Relaxed structures from a DFT study of these cases:
- an N dangling bond (backed by two Si) with Se in place of the N near the interface of Si3N4 on the polar faces of Al0.25Ga0.75N
- an N dangling bond (backed by two Si) near the interface of Si3N4 on the polar faces of Al0.25Ga0.75N

They can include metastable forms and reference structures, such as a clean host or a free molecule. Learned potentials proposed many of the starting structures, and made any amorphous part.

A periodic cell (Al20Ga55H20N145SeSi50), relaxed in HSE06:
291
Lattice="11.4786 0 0 -0.4415 11.4701 0 -0.3003 -0.2072 23.7841" pbc="T T T"
H 7.493 10.58 0.002
N 10.252 1.237 0.498
N 0.053 6.645 0.519
N 9.187 4.415 0.68
N 3.853 2.718 0.839
N 0.801 3.553 0.849
N 6.106 5.037 0.763
N 10.585 9.703 0.839
N 4.309 11.07 0.773
N 6.99 2.017 0.911
N 8.332 7.38 0.929
N 5.27 8.058 0.916
N 2.14 8.909 0.852
N 1.664 0.429 0.967
N 3.127 5.823 0.966
N 7.522 10.474 1.008
Ga 8.754 2.513 1.259
Ga 10.16 7.872 1.337
Ga 6.545 0.29 1.425
Al 0.452 1.707 1.374
Ga 5.687 3.223 1.435
Ga 10.97 4.883 1.392
Ga 7.849 5.587 1.445
Ga 1.804 7.058 1.372
Al 0.866 10.204 1.438
Al 9.302 11.008 1.363
Ga 3.39 0.9 1.453
Ga 2.617 4.111 1.472
Al 4.791 6.288 1.452
Ga 7.021 8.669 1.506
Ga 3.92 9.329 1.512
N 0.386 1.775 3.285
N 8.819 2.529 3.269
N 10.981 4.861 3.307
N 10.125 7.857 3.297
N 0.883 10.09 3.341
N 9.26 10.956 3.263
N 6.54 0.208 3.377
N 3.515 0.968 3.397
N 5.667 3.345 3.388
N 2.598 4.071 3.415
N 7.842 5.56 3.37
N 4.848 6.346 3.376
N 1.749 7.123 3.371
N 6.971 8.638 3.427
N 3.913 9.331 3.432
Ga 1.708 0.46 3.929
Ga 7.013 2.025 3.915
Al 3.063 5.846 3.923
Ga 10.571 9.658 3.945
Ga 10.125 1.264 3.958
Ga 3.917 2.768 4.007
Ga 0.824 3.541 3.971
Ga 9.22 4.302 3.956
Al 6.105 5.075 3.987
Ga -0.016 6.619 3.994
Ga 8.345 7.36 3.967
Al 5.243 8.095 4.009
Al 2.156 8.862 4.004
Ga 7.473 10.449 3.973
Ga 4.363 11.152 4.045
N 1.708 0.47 5.9
N 10.114 1.239 5.907
N 7.001 1.966 5.898
N 3.905 2.759 5.944
N 0.788 3.556 5.925
N 9.265 4.311 5.905
N 6.121 5.056 5.869
N 3.014 5.855 5.851
N -0.019 6.567 5.944
N 8.348 7.372 5.907
N 5.211 8.14 5.89
N 2.177 8.86 5.904
N 10.552 9.659 5.892
N 7.439 10.465 5.924
N 4.381 11.137 5.994
Al 6.562 0.223 6.532
Ga 8.772 2.508 6.513
Ga 5.684 3.267 6.532
Ga 2.582 4.063 6.527
Al 10.995 4.811 6.527
Ga 7.888 5.571 6.498
Ga 4.788 6.333 6.516
Al 1.734 7.102 6.494
Ga 10.124 7.881 6.535
Ga 6.991 8.654 6.506
Al 3.909 9.371 6.524
Ga 9.225 10.926 6.547
Ga 3.466 0.972 6.571
Ga 0.4 1.748 6.564
Ga 0.846 10.154 6.555
N 6.546 0.22 8.436
N 10.998 4.795 8.422
N 7.836 5.559 8.434
N 1.732 7.1 8.383
N 6.953 8.63 8.45
N 3.931 9.332 8.414
N 3.431 1.005 8.53
N 0.426 1.705 8.533
N 8.764 2.506 8.456
N 5.64 3.288 8.491
N 2.618 4.013 8.486
N 4.834 6.321 8.475
N 10.112 7.915 8.476
N 0.854 10.196 8.526
N 9.22 10.919 8.498
Ga 9.205 4.314 9.029
Al 6.114 5.037 9.048
Ga -0.033 6.607 9.025
Ga 8.32 7.364 9.017
Al 5.23 8.093 9.029
Ga 10.094 1.24 9.109
Ga 6.988 2.002 9.091
Al 3.906 2.763 9.101
Ga 0.85 3.521 9.132
Ga 3.028 5.82 9.089
Ga 2.162 8.861 9.11
Ga 7.435 10.412 9.085
Ga 4.319 11.136 9.062
Al 1.726 0.458 9.171
Ga 10.566 9.697 9.192
N 6.129 5 10.941
N -0.02 6.642 10.948
N 8.343 7.381 10.925
N 5.211 8.085 10.916
N 3.905 2.766 11.001
N 9.196 4.311 10.952
N 2.964 5.843 11.035
N 7.433 10.409 11.047
N 4.267 11.046 11.002
N 1.692 0.454 11.094
N 10.069 1.295 11.053
N 7.039 1.978 11.061
N 0.819 3.497 11.127
N 2.178 8.807 11.076
N 10.558 9.756 11.21
Ga 10.967 4.865 11.524
Ga 6.467 0.165 11.59
Al 0.354 1.709 11.646
Al 8.786 2.577 11.577
Ga 5.672 3.228 11.626
Ga 7.861 5.618 11.577
Ga 4.782 6.269 11.552
Ga 10.096 7.901 11.601
Ga 6.982 8.595 11.563
Al 3.926 9.264 11.599
Ga 3.482 0.968 11.699
Al 1.667 7.072 11.671
Ga 2.602 4.058 11.776
Ga 9.131 11.027 11.755
Ga 0.941 10.118 11.865
H 0.233 1.5 13.222
H 3.739 1.126 13.288
N 6.086 0.005 13.419
N 8.932 2.939 13.384
N 10.787 5.194 13.449
N 4.999 6.093 13.45
N 6.964 8.268 13.448
N 8.068 5.761 13.492
N 1.377 7.153 13.54
N 9.976 7.808 13.492
N 4.042 8.682 13.549
N 5.562 3.128 13.724
N 2.939 4.268 13.653
N 9.006 0 13.809
N 1.553 9.831 13.812
H 6.53 3.377 13.949
H -0.028 4.529 13.874
Si 9.144 4.56 13.925
H 4.252 9.612 13.943
Si 8.38 7.402 14.001
Si 5.472 7.604 14.034
Si -0.229 6.835 14.107
Si 4.541 4.639 14.206
H 0.433 2.636 14.297
Si 2.365 8.345 14.304
Si 5.582 1.335 14.44
H 9.303 10.979 14.363
Si 6.941 11.186 14.488
Si 8.822 1.72 14.568
N 0.539 3.379 14.997
N 7.24 1.381 15.145
Si 2.159 3.89 15.114
Si 0.869 10.598 15.107
N 1.5 0.797 15.383
N 10.646 10.645 15.535
N 9.197 4.314 15.592
N 3.352 2.727 15.697
N 5.667 7.647 15.745
N 8.444 7.846 15.707
N 4.637 0.451 15.76
N 10.082 1.833 15.768
N 6.569 10.172 15.786
N 4.691 4.814 15.937
N -0.401 6.783 15.857
Si 10.606 3.451 16.018
N 2.784 8.045 15.993
Si -0.122 0.8 16.144
Si 3.004 1.168 16.137
H 9.043 5.107 16.197
N 1.928 5.24 16.243
Si 7.014 8.581 16.282
Si 9.789 7.574 16.737
Si 4.346 7.919 16.733
N 1.255 10.013 16.74
Si 4.521 3.323 16.829
Si 5.247 10.851 16.774
H 6.388 2.016 16.915
Si 3.424 5.373 17.036
Si 0.474 5.745 16.997
Si -0.392 10.189 17.152
Si 2.484 9.156 17.429
N 4.218 9.561 17.375
N 11.059 4.205 17.46
N 5.659 2.322 17.565
H 6.807 6.007 17.625
N 2.574 1.347 17.783
N 10.269 8.904 17.785
N -0.171 0.3 17.869
N 9.391 6.419 17.927
N 4.028 6.684 17.925
N 7.05 8.747 17.998
N 6.808 0.089 18.052
N 3.489 3.992 18.051
H 2.005 0.618 18.184
N 0.576 6.749 18.427
H 8.711 2.145 18.602
Si 7.914 5.956 18.595
Si 2.668 2.719 18.791
Si 7.321 10.331 18.771
Si 10.057 3.881 18.897
Si 5.87 1.258 19.011
N 9.647 2.203 18.986
N 8.346 4.408 19.172
Si 10.545 6.511 19.222
N 2.074 8.853 19.163
Si 10.344 0.674 19.293
N 8.938 10.66 19.364
Si 6.439 8.057 19.522
Si 10.055 9.286 19.478
Si 4.229 6.239 19.642
N 4.951 -0.109 19.831
N 1.305 3.043 19.82
Si 1.579 7.271 19.765
N 10.921 4.976 19.926
N 3.806 2.269 19.977
N 5.391 4.899 20.017
N 7.453 6.798 20.048
N 2.529 5.856 20.095
N 4.829 7.867 20.091
N 6.366 2.505 20.175
N 9.838 7.765 20.169
N 6.564 9.653 20.171
N 2.114 0.323 20.345
Si 7.092 4.058 20.276
N -0.083 9.895 20.42
Si 1.653 10.067 20.399
Si 1.122 4.671 20.45
Si 4.882 3.358 20.599
Si 4.663 9.646 20.627
Si 3.749 0.708 20.656
Si 1.143 1.623 20.902
H -0.435 10.704 20.947
N 11.011 0.968 21.009
Si 8.641 7.269 21.292
H 0.117 8.231 21.315
N 0.668 7.376 21.365
N 3.031 9.852 21.505
Si 7.039 9.779 21.822
Se 7.888 0.603 21.914
N 7.368 4.312 22.018
N 0.826 4.871 22.17
N 9.558 6.005 22.196
N 8.039 8.52 22.235
N 4.055 0.893 22.335
N 4.533 3.611 22.267
N 5.359 9.902 22.27
Si 9.928 1.389 22.419
N 1.7 2.315 22.393
N 10.208 3.116 22.415
H 5.472 6.11 22.376
Si -0.158 6.25 22.478
Si 8.979 4.41 22.693
Si 5.78 4.729 22.792
Si 3.969 10.758 22.805
Si 3.45 2.389 22.903
Si 0.447 3.406 22.912
H 1.908 8.695 23.616
H 10.268 9.501 23.602
H 7.976 7.351 23.699
H 4.98 7.924 23.681
